First-principles data

1. SrRu2As2 in I4/mmm, (100) surface, 4.2 Å film: PET-OMat-S (machine-learned potential) surface energy 1.25 J/m2
2. PdNiSi2 in P21/m, #11, (010)-oriented surface, film thickness 5.1 Å: PET-OMat-S (machine-learned potential) surface energy 1.35 J/m2
3. 2H-aluminium phosphide, (10-10)-oriented surface, film thickness 16.7 Å: MACE-MPA-0 (machine-learned potential) surface energy 0.78 J/m2
4. MgCd3O4 in Amm2, #38, (010)-oriented surface, film thickness 8.7 Å: r2SCAN+D3(BJ) (remark: doubtful: it includes the strain energy of another functional's geometry) surface energy 2.34 J/m2
5. zinc-blende ZnTe, (110)-oriented surface, film thickness 4.3 Å: LDA+U (remark: doubtful: it includes the strain energy of another functional's geometry) surface energy 0.39 J/m2; vs expt.: surface energy = 0.56 J/m² ((110) face, fracture energy, fracture experiments)
6. rock-salt hafnium mononitride in Fm-3m, #225, (001)-oriented surface, film thickness 9.0 Å: PBE (remark: doubtful: it includes the strain energy of another functional's geometry) surface energy 1.56 J/m2
7. WGeSi in I4mm, #107, (110)-oriented surface, film thickness 9.2 Å: PBEsol surface energy 2.22 J/m2
8. hexagonal close-packed titanium, (0001)-oriented surface, film thickness 9.3 Å: PET-OMat-S (machine-learned potential) surface energy 1.71 J/m2; vs expt.: Ti (P63/mmc): mean surface energy = 1.7 J/m²
9. ZnNiTe2 in P-3m1, #164, (10-10)-oriented surface, film thickness 3.7 Å: r2SCAN (remark: doubtful: it includes the strain energy of another functional's geometry) surface energy 0.28 J/m2
10. titanium(II) sulfide in P-6m2, #187, (11-20)-oriented surface, film thickness 6.4 Å: r2SCAN (remark: doubtful: it includes the strain energy of another functional's geometry) surface energy 1.76 J/m2
11. Fe in Fm-3m, (001) surface, 8.5 Å film: MACE-MPA-0 (machine-learned potential) surface energy 2.26 J/m2; vs expt.: Fe (δ, Im-3m): mean surface energy = 2.08 J/m² (solid at melting point)
12. BaNi2As2 in C2/m, #12, (001)-oriented surface, film thickness 7.9 Å: PBE surface energy 0.56 J/m2